Calculated properties

[r²SCAN+rVV10] Cs2 K8 O20 U5 (No. 139) (remark: without LO-TO splitting): highest optical phonon frequency at Γ = 782 cm⁻¹
[r²SCAN+rVV10] Cs1 Si1 Te3 (No. 9): volume per atom = 38.1 Å^3/atom
[r²SCAN, of the electrons alone, at long wavelengths] Cl2 Hf1 Se2 (No. 12): birefringence Δn = 0.435, RI = 2.363
[r²SCAN+rVV10] half-Heusler ZrRhSb: static k value = 21.4